Simulation summary

r²SCAN run on Sr3Au3Zn2 (space group Cmcm) finished: real permittivity ε′ at 633 nm = -7.8, optical dielectric constant (imaginary part, 633 nm) = 14
r2SCAN+rVV10 run on NH4La(C2O4)2 (space group P2_1/c, no. 14) finished: effective mass of holes at an angle of 5° to [101] = 3.0 m₀, hole effective mass mh* at 26° from the (100) normal = 9.7 m₀, mh* along b = 10 m₀
r²SCAN run on Li2PbMg3O6 (space group C2/m, no. 12) finished: stiffness matrix element C44 = 80.6 GPa, stiffness matrix element C55 = 83.3 GPa, stiffness matrix element C66 = 95.1 GPa, stiffness matrix element C15 = 22.0 GPa, stiffness matrix element C25 = -15.0 GPa, stiffness matrix element C35 = 7.4 GPa
r²SCAN run on Sr2TiRuO6 (space group I4/m), 99Ru Mössbauer spectrum finished: Ru Mössbauer isomer shift with respect to ruthenium metal = -0.20 mm/s
r²SCAN run on Ta2MoMn (space group Fm-3m, no. 225) finished: dNN(Ta–Mn) = 2.72 angstrom, dNN(Ta–Mo) = 2.72 angstrom
r²SCAN run on Sc2PdSi2 (space group C2/m, no. 12) finished: modulus of rigidity = 67.6 GPa, elastic modulus (E) = 171 GPa, Poisson ratio = 0.27, theoretical density = 4.85 g/cm^3, B = 122 GPa, universal anisotropy index (5G_V/GR + KV/KR − 6) = 0.18
r²SCAN run on Mg2MoRh5B2 (space group P4/mbm) finished: optical reflectivity R at 450 nm = 56 %, optical reflectivity R at 550 nm = 50 %, optical reflectivity R at 633 nm = 49 %, optical reflectivity R at 650 nm = 49 %
r2SCAN+rVV10 run on K2US3 (space group C2/m, no. 12) finished: dNN(U–S) = 2.73 angstrom, dNN(K–S) = 3.02 angstrom
r²SCAN run on LaPtGaAl2 (space group I4mm) finished: imaginary part of the interband dielectric function at 0.5 eV = 44, imaginary part of the interband dielectric function at 0.75 eV = 48, imaginary part of the interband dielectric function at 1 eV = 41, imaginary part of the interband dielectric function at 1.25 eV = 26, imaginary part of the interband dielectric function at 1.5 eV = 26, imaginary part of the interband dielectric function at 2 eV = 20
r2SCAN+rVV10 run on Rb3Ce3NpS8 (space group R-3m, no. 166) finished: abs(m_spin) on Ce (SOC) = 0.94 Bohr magnetons, abs(m_spin) on Np (SOC) = 2.86 Bohr magnetons, net spin moment μS from a spin-orbit calculation = 5.83 μB per formula unit
HSE run on Pd4Cu3Sb (space group Pmma, no. 51) finished: calculated bandgap = 0.00 eV
r²SCAN run on ZnInF4 (space group P1, no. 1) finished: incompressibility = 83 GPa
r²SCAN run on low-cristobalite AlPO4 (space group C222_1, no. 20) finished: DOS effective mass md* of the conduction band = 0.55 m₀, effective density of states in the conduction band at 300 K = 1e+19 per cm³, energy offset of the second conduction band from the first = 2.60 eV, hole effective mass = 3.2 m₀, valence band DOS mass = 2.8 m₀, Nv at 300 K = 1.2e+20 per cm³
r2SCAN+rVV10 run on Ba2AuP3 (space group P2_1/c, no. 14) finished: mean Bader charge on barium atoms = 1.35 e, mean Bader charge on gold atoms = -0.54 e, mean Bader charge on phosphorus atoms = -0.72 e
r²SCAN run on CrMoSe2S2 (space group P-6m2) finished: ΘCW = -1330 K
r2SCAN+rVV10 run on RuTa3Se8 (space group Imm2, no. 44) finished: number of electrons in occupied 4d states per Ru atom = 7.0, normalized first moment of the occupied Ru 4d projected density of states about EF = -3.23 eV, number of electrons in occupied 5d states per Ta atom = 3.9, number of electrons in occupied 4p states per Se atom = 4.3, normalized first moment of the occupied Se 4p projected density of states about EF = -3.59 eV